Computed values

r2SCAN gives La₂Rh₄Sn₃As (P4̄m2) an ε′(633 nm) of 1.2 and an imaginary part of the dielectric function at 633 nm of 15.
r²SCAN+U gives LaMo(PO₄)₂ (P3̄m1) an energy above hull (E_hull) of 49 meV atom⁻¹ and a density ρ of 4.35 g/cm³.
r2SCAN predicts that Mo7Mn (R-3m) has a volume of 15.4 Å^3/atom.
r²SCAN+SOC gives Bi2W2O9 (Pbcn) a valence-band spin-splitting energy of 0.00 meV, a valence-band spin-splitting constant of 0.00 eV Å, a conduction-band spin splitting Δc of 0.00 meV and a linear spin-splitting coefficient of the conduction band of 0.00 eV Å.